Calculated properties

crystal  space group  case  theory  remark  result
Nb2MoZn  P4/mmm, No. 123  uniaxial [110] strain of -2.25%  HSE06  -  lowest optical phonon at the zone centre (negative if imaginary) 130.0 cm⁻¹
Cs2SiS3  C2/m, No. 12  uniaxial [010] strain of -1.5%  SCAN0  -  computed band gap 4.97 eV
Cu5PdSn2  I4/mmm, No. 139  -  PET-OMAD-S (machine-learned potential)  -  volume 14.2 Å³ per atom
SnSTe  C2/m, No. 12  -  rev-vdW-DF2  -  density of states within about 0.2 eV of the Fermi level 0.269 states/eV per atom
Mg3Hf2TiIr3Ga3  Imm2, No. 44  (001) biaxial strain, ε = +1.2%  r²SCAN  -  static permittivity 34.5
ordered Cs2S0.5Se0.5  P4/mmm, No. 123  -  PBEsol  -  shear modulus (Hill average) 5.96 GPa; Young's modulus (Hill average) 15.77 GPa; elastic constant C11 22.23 GPa; elastic constant C12 12.48 GPa; elastic constant C13 9.44 GPa
RuFeO3  Amm2, No. 38  -  r²SCAN  not the ground state; doubtful  volume 12.1 Å³ per atom
Sr2Pt2Al  Immm, No. 71  -  HSE06  doubtful: it includes the strain energy of another functional's geometry  energy of formation -0.94 eV per atom